Ru-Ir compound Ru5Ir in P-62m by r2SCAN meta-GGA -> Ru 4d orbital occupancy per atom 7.1, centroid of the occupied Ru 4d PDOS (EF = 0) -3.35 eV, Ir 5d orbital occupancy per atom 7.8, centroid of the occupied Ir 5d PDOS (EF = 0) -4.04 eV
YFe2Si2B in P4/mmm by r2SCAN meta-GGA -> Y 4d orbital occupancy per atom 2.3, centroid of the occupied Y 4d PDOS (EF = 0) -3.38 eV, Fe 3d orbital occupancy per atom 6.9, centroid of the occupied Fe 3d PDOS (EF = 0) -2.82 eV, Si 3p orbital occupancy per atom 2.9, centroid of the occupied Si 3p PDOS (EF = 0) -4.08 eV
Ti-Mo-Ni compound Ti3MoNi in Cmcm by r2SCAN meta-GGA -> Ti 3d orbital occupancy per atom 2.9, centroid of the occupied Ti 3d PDOS (EF = 0) -1.53 eV, Mo 4d orbital occupancy per atom 5.7, centroid of the occupied Mo 4d PDOS (EF = 0) -1.78 eV, Ni 3d orbital occupancy per atom 8.8, centroid of the occupied Ni 3d PDOS (EF = 0) -2.44 eV
ordered MnAs0.5P0.5 in P-6m2 by r2SCAN meta-GGA -> P 3p orbital occupancy per atom 4.0, centroid of the occupied P 3p PDOS (EF = 0) -3.96 eV